{"formula": "Si-C bond rupture in the SiF3-CF3 model cluster by HF2⁻(aq), representing a pristine or plasma-processed low-k film", "case": "1 M etchant plus 3 more explicit water molecules, associative channel, second alternative to the lowest channel identified", "xc": "ωB97M-V/SMD//B3LYP-D4", "remark": "this method missed its lab check; rough, as a constrained structure stands in for a saddle", "Gibbs energy barrier at 25 °C (largest rise from the reactants or any minimum reached first) [kJ/mol]": 106.5}
{"formula": "Ru(Me-amd)2(CO)2 adsorbed on Ru(0001) precovered with 5.0 CH3 per nm²", "case": "1.59 nm² cell, Me-amd: N,N'-dimethylacetamidinate", "xc": "RPBE//rev-vdW-DF2", "remark": "the same calculation in rev-vdW-DF2 missed its lab check on clean surfaces; it binds differently on the clean surface", "change in adsorption energy from the clean surface (positive if weaker) [eV]": 2.49}
{"formula": "clean Al(111)", "case": "surface Al atom (bonded to 9 Al, and to C of the adsorbate; 0.1 Å above the adsorbate-free surface's top heavy atom) beside reacted Mo(CO)6 (split into C6MoO5 (on Al) and O (on Al)), adsorbed at a surface density of 0.91 × 10¹⁴ per cm²", "xc": "r2SCAN+rVV10", "remark": "other products may be lower", "shortest bond length Al-Al [Å]": 2.72, "longest bond length Al-Al [Å]": 2.99, "bond length Al-C (to the adsorbate) [Å]": 1.92}
{"formula": "hydroxylated hexagonal La2O3(0001) surface with 10.0 OH/nm²", "case": "band of the Hf-O stretch of OH bonded to Hf and two La (mixed with the skeletal bend at La bonded to eight O; bend of OH bonded to three La; one mode per cell) at the reacting site before the step O-H* + O-HfCl3* → (O)2HfCl2* + HCl (earlier: HfCl4 binds at O-H and loses Cl as HCl), A_cell = 1.2 nm²", "xc": "DFT-PBEsol", "remark": "one of several forms of this termination", "mean length of the stretching bonds [Å]": 2.057}